DFT results

transition-state theory on ωB97M-V//r2SCAN+rVV10 predicts that the reaction O-H* + SiH3(NSi2H6) → O-SiH2(NSi2H6)* + H2 on OH-terminated amorphous SiO2 (4.1 OH nm⁻²) (1.45 nm² slab cell, gas phase at 10 Pa) (remark: r2SCAN+rVV10 missed its lab check on sticking probabilities; one patch of a glass that a learned potential made; the slab has a lower form; with estimated vibrations) has a log10 of the rate constant of the reaction from the adsorbed state in s⁻¹ (250 °C) of -4.3.
transition-state theory on HSE06-D3(BJ)//r2SCAN+rVV10 gives the reaction N-H* + HfCp(NMe2)3 → N-Hf(C5H5)(NMe2)2* + HNMe2 (HfCp(NMe2)3 = (cyclopentadienyl)tris(dimethylamido)hafnium) at a full inhibitor layer of butyltrihydroxysilane (bound by Si(nBu)(OH)3 + NH2* → SiC4H11O3* + NH3; 3.4 per nm²) on a-Si3N4 surface bearing 4.3 NH2 groups and 4.3 NH groups per nm² (1.16 nm² slab cell, gas phase at 10 Pa) (remark: not checked against measurements; from a constrained structure, not a true saddle; its edge-sharing tetrahedra may be unusually reactive; one patch of a glass that a learned potential made; the slab has a lower form; with estimated vibrations) a log10 of the rate constant of the reaction from the adsorbed state in s⁻¹ (250 °C) of -57.1.
transition-state theory on HSE06-D3(BJ)//r2SCAN+rVV10 gives the reaction O-[C3H9Si]* + Ru(EtCp)2 → O-Ru(EtCp)* + [C3H9Si]EtCp (Ru(EtCp)2 = bis(ethylcyclopentadienyl)ruthenium) at a full inhibitor layer of (dimethylamino)trimethylsilane (bound by SiMe3(NMe2) + H* → SiC3H9* + C2H7N; 2.7 per nm²), less one molecule per cell, on OH-terminated amorphous Al2O3 (7.2 OH nm⁻²) (1.11 nm² slab cell, gas phase at 10 Pa) (remark: not checked against measurements; one patch of a glass that a learned potential made; the slab has a lower form; with estimated vibrations) a log10 of the rate constant of the reaction from the adsorbed state in s⁻¹ (250 °C) of -25.1.
transition-state theory on optB88-vdW//r2SCAN+rVV10 predicts that the reaction Ru(chd)(CO)3 → C9H7O3Ru* + H* (by C-H scission; Ru(chd)(CO)3 = tricarbonyl(1,3-cyclohexadiene)ruthenium) at a full inhibitor layer of ethanol (bound by EtOH → C2H5O* + ½ H2; 5.7 per nm²) on clean ruthenium (0001) surface (1.57 nm² slab cell, gas phase at 10 Pa) (remark: not checked against measurements; an unconfirmed saddle; the inhibitors move aside, over an unknown barrier; with estimated vibrations) has a log10 of the rate constant of the reaction from the adsorbed state in s⁻¹ (250 °C) of -5.9.